Simulation summary

Formula, Symmetry, Case, Functional, Remark, Result
K2NbSnO6, "Fm-3m, cubic", "vanadium replacing niobium, 1 in 4", DFT-PBEsol, -, average DOS within approximately ±0.4 eV of the Fermi level 0.447 states/eV per atom; spin polarization P close to the Fermi level -28.21 %; net spin magnetic moment per cell 3.045 μ_B; max. atomic spin moment ms 0.254 μ_B
YNiF5, "C2/c, monoclinic", -, r2SCAN+rVV10, not the ground state, net spin moment 0.29 μ_B/atom